According to r²SCAN+rVV10, the reaction NH2* → NH* + H* (decomposition of an adsorbed fragment; the group's H moves to a surface C atom that is two bonds from its site) at two neighbouring top atoms (C-NH2 and bare C) on diamond(111) that is otherwise H-covered (simulation cell of area 0.88 nm²) has a zero-point vibrational energy correction to the activation barrier of -0.16 eV and a zero-point correction to the reaction energy of -0.06 eV.
According to r²SCAN+rVV10, the reaction O-V(NMe2)3* + H2O → O-V(NMe2)2(OH)* + HNMe2 (co-reactant's ligand exchange; following O-H* + V(NMe2)4 → O-V(NMe2)3* + HNMe2; the grafted V is bonded to one O of the surface) on hydroxylated α-cristobalite SiO2(101) with 4.9 single silanols per nm² (surface supercell of 1.63 nm²) (remark: the reference surface isn't in its lowest form; the reference surface relaxed to a lower form) has a change in activation energy on including ZPE, with the adsorbed state as the initial state of -0.04 eV, a difference in zero-point energy between the transition state and the separated reactants of 0.09 eV, a zero-point vibrational energy (ZPVE) correction to the adsorption energy of the reactant before it reacts of 0.13 eV and a ZPE correction to the reaction energy, separated reactants → separated products of 0.10 eV.
According to r²SCAN+rVV10, the etch step (*Si)(*SiH)2Si• + SF6(g) → (*Si)(*SiH)2SiF + SF5(g) (the dangling bond taking F from SF6) on Si(110), with one H on each top Si atom (1.25 nm² cell) has a ΔE_ZPE, adsorbed reactant to TS of -0.08 eV, a zero-point correction to the barrier measured from the separated reactants of -0.09 eV, a zero-point vibrational energy (ZPVE) correction to the pre-reaction adsorption energy of 0 eV and a ZPE correction to the reaction energy (separated reactants → separated products) of -0.08 eV.
According to r²SCAN+rVV10, the reaction O-SnMe3* + H2O → O-SnMe2(OH)* + CH4 (co-reactant's ligand exchange; following O-H* + SnMe4 → O-SnMe3* + CH4; the grafted Sn is bonded to one O of the surface) on hydroxylated bixbyite In2O3(111), with 3.4 bridging OH per nm² (1.78 nm² cell) has a change in activation energy on including ZPE, with the adsorbed state as the initial state of 0.02 eV, a difference in zero-point energy between the transition state and the separated reactants of 0.13 eV, a zero-point vibrational energy (ZPVE) correction to the adsorption energy of the reactant before it reacts of 0.12 eV and a ZPE correction to the reaction energy, separated reactants → separated products of 0.04 eV.
According to r²SCAN+rVV10, the reaction O-H* + InCl3 → O-InCl2* + HCl (first ligand exchange) on wurtzite-type ZnO(0001) with a hydroxyl coverage of 5.6 bridging OH per nm² (simulation cell of area 1.08 nm²) (remark: the polar slab has an unscreened field; the saddle may be that of another motion) has a zero-point correction to the activation barrier (from an intermediate) of -0.16 eV and a zero-point vibrational energy (ZPVE) correction to the transition state energy with respect to the isolated reactants of -0.07 eV.
At the r²SCAN+rVV10 level, the reaction H2O(g) → OH* + H* (dissociative adsorption; OH goes to the Ga atom and H to the Sb atom) at two bonded surface atoms (bare Ga and bare Sb) on clean GaSb (110) (surface supercell of 1.58 nm²) shows a change in activation energy on including ZPE, with the adsorbed state as the initial state of -0.19 eV, a difference in zero-point energy between the transition state and the separated reactants of -0.10 eV, a zero-point vibrational energy (ZPVE) correction to the adsorption energy of the reactant before it reacts of 0.09 eV and a zero-point energy correction to the reaction energy from the separated reactants to the product of -0.05 eV.
At the r²SCAN+rVV10 level, the reaction Si-H* + Ti(NMe2)4 → Si-Ti(NMe2)3* + HNMe2 (ligand exchange on a hydrogen-ended surface) on Si0.5Ge0.5(100)-(2×1):H surface (one H per dimer atom) (surface supercell of 1.22 nm²) (remark: one random arrangement of the alloy; the saddle covers only part of the step) shows a change in activation energy on including ZPE, with the adsorbed state as the initial state of -0.03 eV and a difference in zero-point energy between the transition state and the separated reactants of -0.02 eV.
According to r²SCAN+rVV10, the reaction O-H* + O-Al(OMe)2* → (O)2Al(OMe)* + MeOH (later ligand exchange; following O-H* + Al(OMe)3 → O-Al(OMe)2* + MeOH; the grafted Al is bonded to one O and two OH of the surface) on hydroxylated α-Al2O3(0001) surface with 15.3 nm⁻² of bridging OH (simulation cell of area 1.37 nm²) has a zero-point vibrational energy correction to the activation barrier of -0.10 eV and a ZPVE correction to the reaction energy to the separated products of -0.05 eV.
At the r²SCAN+rVV10 level, the reaction O-BCl2* + H2O → O-BCl(OH)* + HCl (co-reactant's ligand exchange; following O-H* + BCl3 → O-BCl2* + HCl; the grafted B is bonded to two O of the surface) on hydroxylated monoclinic HfO2(-111), with 2.3 terminal OH and 2.3 bridging OH per nm² (1.31 nm² cell) (remark: the reference surface relaxed to a lower form) shows a change in zero-point energy from the adsorbed initial state to the transition state of -0.04 eV, a zero-point vibrational energy (ZPVE) correction to the transition state energy with respect to the isolated reactants of 0.08 eV and a ΔZPE of adsorption prior to reaction of 0.12 eV.
According to r²SCAN+rVV10, the reaction F* + BF2* → BF3 (ligand's removal by a reducing agent's fragment; following BF3 → BF2* + F*; the grafted B is bonded to two Co of the surface) on adsorbate-free Co(0001) (surface supercell of 0.84 nm²) has a ZPE correction to E_a of -0.02 eV and a ZPE contribution to the reaction energy, taken to the separated products of 0.05 eV.
According to r²SCAN+rVV10, the ligand transfer F* + TiCl4 → Cl* + TiFCl3, which hands Cl to a top Zr atom (originally bonded to 6 F) on beta-ZrF4 (-111) (cell area 1.80 nm²) has a ZPE(TS) − ZPE(adsorbed state) of 0.01 eV, a ΔZPE‡ (separated reactants → TS) of 0.02 eV, a ΔZPE_ads (before reaction) of 0.01 eV and a ZPE correction to the reaction energy (separated reactants → separated products) of 0.00 eV.
At the r²SCAN+rVV10 level, the etch step *Ga + *OH + HCl(g) → *Ga-Cl + H2O(g) (HCl turning OH into H2O) on (110) surface of GaAs capped with one OH on each top-layer Ga and one H on each top-layer As (cell area 1.35 nm²) (remark: the saddle covers only a later part of the step; the surface is metastable, as it has a lower form) shows a ΔZPE‡ (relative to the start of the reaction path) of 0.00 eV and a ΔZPE‡ (separated reactants → TS) of 0.13 eV.
At the r²SCAN+rVV10 level, the reaction H2O(g) + H* → OH* + H2(g) (exchange with a surface group; the molecule's H atom bonds to the surface group's H atom, and the rest of the molecule stays on the surface) at a surface Al atom on otherwise clean AlN(11-20) (1.07 nm² cell) (remark: the saddle may be that of another motion) shows a change in zero-point energy from the adsorbed initial state to the transition state of -0.18 eV and a zero-point vibrational energy (ZPVE) correction to the transition state energy with respect to the isolated reactants of -0.06 eV.
At the r²SCAN+rVV10 level, the reaction H* + H* → H2(g) (recombinative desorption) at facing atoms of two dimer rows (Ge-H and Sn-H) on otherwise clean Ge(001)-2×1 (2.56 nm² cell) shows a ZPE correction to E_a of -0.11 eV and a ZPE contribution to the reaction energy, taken to the separated products of -0.10 eV.
According to r²SCAN+rVV10, the reaction S-H* + ZnEt2 → S-ZnEt* + C2H6 (first ligand exchange) on Ge(100)-(2×1):SH,H with one SH and one H per dimer and the SH groups aligned along one side of the row (surface supercell of 1.28 nm²) has a change in activation energy on including ZPE, with the adsorbed state as the initial state of -0.05 eV, a difference in zero-point energy between the transition state and the separated reactants of -0.04 eV, a zero-point vibrational energy (ZPVE) correction to the adsorption energy of the reactant before it reacts of 0.01 eV and a ZPE correction to the reaction energy, separated reactants → separated products of 0.08 eV.
At the r²SCAN+rVV10 level, the reaction N2H4 → NHNH2* + H* (dissociative adsorption) on adsorbate-free Cu(110) (surface supercell of 1.08 nm²) shows a change in activation energy on including ZPE, with the adsorbed state as the initial state of -0.27 eV, a difference in zero-point energy between the transition state and the separated reactants of -0.18 eV, a zero-point vibrational energy (ZPVE) correction to the adsorption energy of the reactant before it reacts of 0.09 eV and a zero-point energy correction to the reaction energy from the separated reactants to the product of -0.10 eV.
According to r²SCAN+rVV10, the etch step (*N)3Si(NH2) + HF(g) + HF(g) → (*N)3SiF + HF(g) + NH3(g) (HF replacing NH2, with a second HF as the proton's relay) on amorphous Si3N4 with 4.3 NH2 and 4.3 NH per nm² (at the Si that starts bonded to N at 1.72, N at 1.75, N at 1.77 and N at 1.77 Å, whose 1.72 Å bond breaks, 1.16 nm² cell) (remark: a proton is already shared or passed in the adsorbed state; one patch of a glass that a learned potential made; one site of one small amorphous model; the saddle covers only a later part of the step; the surface is metastable, as it has a lower form) has a ΔE_ZPE, adsorbed reactant to TS of 0.01 eV.